cubic Na₄HCl₃ (Pm3̄m)
functional: DFT-PBEsol
remark: doubtful: the cell and its end members may not have kept one structure
energy of mixing from NaCl and NaH in the Fm-3m structure: 40.59 meV/atom